Calculated properties

monoclinic hafnium oxide (No. 14), O-site N, O(3-fold) site, +4 charge state, 1 unpaired spin(s), N relaxed away, forming an interstitial–vacancy-pair-like geometry by r²SCAN => distance of the nitrogen atom from its nominal lattice position 1.05 Å